crystal  space group  case  method  result
ZrSi2  Cmcm  Be interstitial (Be_i)  r2SCAN  Be Bader charge 1.47 e; local magnetic moment on Be 0 Bohr magnetons; relaxation volume 6.7 Å3; nearest Be–Si separation 2.20 Å; nearest Be–Zr separation 2.83 Å
RuTi  Pm-3m  substitutional Be impurity at the Ti site (Be_Ti)  r2SCAN  Be Bader charge 1.30 e; local magnetic moment on Be 0 Bohr magnetons; relaxation volume -6.2 Å3; nearest Be–Ru separation 2.65 Å; nearest Be–Ti separation 2.98 Å
TaC  Fm-3m  Be diffusion via vacancies, C-site substitutional–vacancy pair, vacancy also on the C site  r2SCAN  Bader atomic charge of beryllium in the transition-state configuration 0.97 e; transition-state beryllium magnetic moment 0 Bohr magnetons; V_rel (saddle point) 5.2 Å3; minimum Be-C distance at the transition state 2.06 Å; minimum Be-Ta distance at the transition state 2.13 Å
NiSi2  Fm-3m  Be hopping between interstitial positions  r2SCAN  Bader atomic charge of beryllium in the transition-state configuration 1.56 e; transition-state beryllium magnetic moment 0 Bohr magnetons; V_rel (saddle point) 12.6 Å3; minimum Be-Si distance at the transition state 2.02 Å; minimum Be-Ni distance at the transition state 2.13 Å
MoC  P-6m2  Be migration by the vacancy mechanism, on C's site, paired with a vacancy of C  r2SCAN  Bader atomic charge of beryllium in the transition-state configuration 1.24 e; transition-state beryllium magnetic moment 0 Bohr magnetons; V_rel (saddle point) 5.5 Å3; minimum Be-Mo distance at the transition state 2.21 Å; minimum Be-C distance at the transition state 2.83 Å
wurtzite GaN  P63mc  B on Ga's site next to interstitial Be, charge 0, atom: Be with 2 N at 1.64 to 1.66 Å, 1 B at 2.00 Å and 1 Ga at 2.09 Å, part of the defect  r2SCAN  ground-state Bader charge of Be 1.60 e